[r²SCAN] N on Si's site near the interface of pseudomorphic Si0.75Ge0.25 on Si(001), 3.7 Å into the Si from interface 1, at a site bonded to 4 Si (remark: one site in one model; shallow levels aren't counted): equilibrium trap charge state with the Fermi level at E_v of Si0.75Ge0.25 = 0.00 e, q(E_F = E_CBM), Si0.75Ge0.25 = -1 e
[HISS] V_Si near the SiO2/Si0.75Ge0.25(001) interface (Si0.75Ge0.25 strain-relaxed), 1.2 Å into the Si0.75Ge0.25 from interface 1, at a site bonded to 1 Ge + 1 O + 2 Si (remark: one site in one model; shallow levels aren't counted; includes a wider rearrangement of the stack; the carrier is trapped on other atoms nearby; its rebonding leaves an atom further out short of a bond): equilibrium trap charge state with the Fermi level at E_v of Si0.75Ge0.25 = 1 e, q(E_F = E_CBM), Si0.75Ge0.25 = -1 e